Simulation summary

DFT-PBEsol predicts that Cs2ScBiTe4 (P2/m, No. 10) has a B_0 of 30 GPa.